Simulation summary

Task: estimate the r2SCAN+D3(BJ)-ATM result for the (010) CsNO3Os surface (Pnma, #62) (3.6 Å film).
Answer: EA 3.5 eV